Simulation summary

We ran PET-OMat-S (machine-learned potential) on Ba$_{2}$LuAsO$_{6}$ in Fm-3m and found that its shear modulus (Hill average) is 90.43 GPa, its Young's modulus (Hill average) is 223.4 GPa, its elastic constant C11 is 253.2 GPa, its elastic constant C12 is 84.66 GPa, its elastic constant C44 is 94.78 GPa and its Poisson's ratio (Hill average) is 0.236.